{"compound": "Ag(111) (clean surface)", "system": "ordered monolayer of the phosphonic acid C8H19O3P (R-PO(OH)2 → RPO3* + H2, R = octyl), coverage 3.97 molecules nm⁻², 2 per surface cell", "method": "rev-vdW-DF2", "remark": "this kind of calculation missed its lab check", "coating thickness t (highest atom of the surface before coating to highest atom of the monolayer, H ignored) [Å]": 10.0}
{"compound": "adsorbate-free rutile-type TiO2(110)", "system": "ordered monolayer of the sulfonic acid C8H18O3S (R-SO3H → RSO3* + H*, R = octyl, H* on a surface anion), coverage 5.23 molecules nm⁻², 2 per surface cell", "method": "rev-vdW-DF2", "remark": "this kind of calculation missed its lab check; sensitive to the slab's thickness; not every molecule is bonded to the surface; protons moved, so the layer isn't quite the equation's product", "coating thickness t (highest atom of the surface before coating to highest atom of the monolayer, H ignored) [Å]": 12.2}
{"compound": "Al2O3(1-102) (α phase, clean surface)", "system": "ordered monolayer of the alcohol C4H10O (R-OH → RO* + H*, R = butyl, H* on a surface anion), coverage 2.74 molecules nm⁻², 2 per surface cell", "method": "rev-vdW-DF2", "remark": "this kind of calculation missed its lab check; protons moved, so the layer isn't quite the equation's product", "coating thickness t (highest atom of the surface before coating to highest atom of the monolayer, H ignored) [Å]": 3.0}
{"compound": "pristine TiN(100)", "system": "ordered monolayer of the phosphonic acid C6H6F9O3P (R-PO(OH)2 → RPO3H* + ½ H2, R = 1H,1H,2H,2H-perfluorohexyl), coverage 2.8 molecules nm⁻², 1 per surface cell", "method": "rev-vdW-DF2", "remark": "this kind of calculation missed its lab check", "coating thickness t (highest atom of the surface before coating to highest atom of the monolayer, H ignored) [Å]": 8.9}
{"compound": "bare tetragonal SrTiO3(001), TiO2-ended", "system": "ordered monolayer of the thiol C18H38S (R-SH → RS* + H*, R = octadecyl, H* on a surface anion), coverage 3.3 molecules nm⁻², 1 per surface cell", "method": "rev-vdW-DF2", "remark": "this kind of calculation missed its lab check", "coating thickness t (highest atom of the surface before coating to highest atom of the monolayer, H ignored) [Å]": 15.2}
{"compound": "4H-SiC(0001) surface with 1 ML OH (one per outermost Si atom)", "system": "ordered monolayer of the silanetriol C6H8O3Si (O-H* + R-Si(OH)3 → O-Si(OH)2R* + H2O, R = phenyl), coverage 4.07 molecules nm⁻², 2 per surface cell", "method": "rev-vdW-DF2", "remark": "this kind of calculation missed its lab check; on the hexagonally stacked one of this polytype's two terraces; the silanes aren't cross-linked", "coating thickness t (highest atom of the surface before coating to highest atom of the monolayer, H ignored) [Å]": 5.6}
{"compound": "Al(111) (clean surface)", "system": "ordered monolayer of the phosphonic acid C10H6F17O3P (R-PO(OH)2 → RPO3H* + ½ H2, R = 1H,1H,2H,2H-perfluorodecyl), coverage 3.63 molecules nm⁻², 1 per surface cell", "method": "rev-vdW-DF2", "remark": "this kind of calculation missed its lab check", "coating thickness t (highest atom of the surface before coating to highest atom of the monolayer, H ignored) [Å]": 15.4}
{"compound": "bare Ta(110)", "system": "ordered monolayer of the alcohol C10H5F17O (R-OH → RO* + ½ H2, R = 1H,1H,2H,2H-perfluorodecyl), 2.61 molecules per nm², 1 per cell", "method": "rev-vdW-DF2", "remark": "this kind of calculation missed its lab check", "coating thickness t (highest atom of the surface before coating to highest atom of the monolayer, H ignored) [Å]": 11.1}